{"compound": "α-cristobalite SiO2(101) slab with single (Q3) silanols at a coverage of 4.9 nm⁻²", "system": "C atom (in C9H24HfN3; bonded to 2 H, N and C; one of 3 alike) of the adsorbed product of the step O-H* + Hf(NEtMe)4 → O-Hf(NEtMe)3* + HNEtMe, adsorbate coverage of 0.61 per nm²", "method": "r²SCAN on r²SCAN+rVV10 geometries", "remark": "the product may have lower forms", "Bader effective charge of carbon in the ground state [e]": 0.39, "C Bader charge (core-hole state, incl. hole charge) [e]": -0.72, "adsorbate's uptake of Bader electrons in response to core ionisation (overstates the charge transfer)": 0.09, "initial-state ΔBE(C 1s) range across like atoms (max − min) [eV]": 0.24}